Computed values

Within r2SCAN with HSE06 band edges, C on O's site in WO3 (P21/c) (on the 4e site with 2 W neighbours at a mean 1.97 Å, with the pure elements as reservoirs) (remark: a lower state may be missing; an unsure finite-size correction; not checked against measurements) is found to have a defect formation energy E^f for a mid-gap Fermi level of -2.09 eV and a q minimizing the formation energy E_f(q) at E_F = E_g/2 above the VBM of 6 e.
Within r2SCAN+rVV10 with HSE06 band edges, the Au_W defect in 2H-Se2W (μ_i = μ_i(pure element) for every species) (remark: not checked against measurements) is found to have a defect formation energy E^f for a mid-gap Fermi level of 5.43 eV and a q minimizing the formation energy E_f(q) at E_F = E_g/2 above the VBM of 0.00 e.
The Ca_Al defect in InAl7N8 (indium aluminum nitride) (Cm) (chemically ordered alloy, 2a site, 4 N neighbors, mean bond length 1.91 Å, elemental reservoirs) was studied in HSE (remark: not checked against measurements), where its defect formation energy E^f for a mid-gap Fermi level equals 2.84 eV, its q minimizing the formation energy E_f(q) at E_F = E_g/2 above the VBM equals -1 e, its charge-state 0 formation energy (E_F at the VB maximum) equals 4.26 eV and its charge-state -1 formation energy (E_F at the VB maximum) equals 5.11 eV.
The Zn_Mo defect in 3R-MoS2 (μ_i = μ_i(pure element) for every species) was studied in r2SCAN+rVV10 with HSE06 band edges (remark: not checked against measurements), where its defect formation energy E^f for a mid-gap Fermi level equals 4.95 eV and its q minimizing the formation energy E_f(q) at E_F = E_g/2 above the VBM equals -1 e.
The Zn_Al defect in Al7BN8 (Cm) (chemically ordered alloy, 4b position with a first shell of 4 N at a mean radius of 1.90 Å, each μ fixed at its elemental-phase value) was studied in r2SCAN with HSE06 band edges (remark: not checked against measurements), where its defect formation energy E^f for a mid-gap Fermi level equals 3.18 eV and its q minimizing the formation energy E_f(q) at E_F = E_g/2 above the VBM equals -1 e.
The Co_Mg defect in normal spinel Al2MgO4 (μ_i = μ_i(pure element) for every species) was studied in HSE (remark: a hybrid suits this metal reservoir poorly; not checked against measurements), where its defect formation energy E^f for a mid-gap Fermi level equals 2.40 eV, its q minimizing the formation energy E_f(q) at E_F = E_g/2 above the VBM equals 0.00 e, its charge-state +2 formation energy (E_F at the VB maximum) equals 0.21 eV, its charge-state +1 formation energy (E_F at the VB maximum) equals 0.48 eV, its charge-state 0 formation energy (E_F at the VB maximum) equals 2.40 eV and its charge-state -1 formation energy (E_F at the VB maximum) equals 9.05 eV.
The Ta_i defect in h-BN (μ_i = μ_i(pure element) for every species) was studied in HSE (remark: a lower state may be missing; a hybrid suits this metal reservoir poorly; not checked against measurements), where its defect formation energy E^f for a mid-gap Fermi level equals 5.76 eV, its q minimizing the formation energy E_f(q) at E_F = E_g/2 above the VBM equals 1 e, its charge-state +2 formation energy (E_F at the VB maximum) equals 1.02 eV, its charge-state +1 formation energy (E_F at the VB maximum) equals 3.01 eV, its charge-state 0 formation energy (E_F at the VB maximum) equals 5.99 eV and its charge-state -1 formation energy (E_F at the VB maximum) equals 10.65 eV.
The Mg_i defect in GeSi3 (P-4m2) (ordered alloy, elemental reference states for all atomic chemical potentials) was studied in r2SCAN with HSE06 band edges (remark: a lower state may be missing; not checked against measurements), where its defect formation energy E^f for a mid-gap Fermi level equals 1.77 eV and its q minimizing the formation energy E_f(q) at E_F = E_g/2 above the VBM equals 2 e.